DFT results

Crystal, Symmetry, System, Theory, Remark, Quadrupole coupling eQVzz/h of ⁶¹Ni [MHz], Field-gradient asymmetry η
cubic Y2O3, Ia-3, "Ni on Y's site, charge 0, spin 1/2, on the Y site with 6 O at a mean 2.28 Å, about Ci symmetry, nucleus: Ni with 4 O at 2.00 Å, part of the defect and with the most spin", HSE06, not checked against measurements, -19.1, 0.05